- Ag₂In [P6̄m2, no. 187], V_In× (site 3 of 3), 48-atom supercell: LDA (remark: doubtful) DOS within ~0.4 eV of E_F 0.252 states/eV per atom
- SrMg₂Y [P4/mmm, no. 123], (110) surface, 8.4 Å thick film: HSE (remark: doubtful: it includes the strain energy of another functional's geometry) surface energy σ 0.72 J/m^2